[r²SCAN] BaMgSbF7 in P21/c: volume = 15.2 Å³ per atom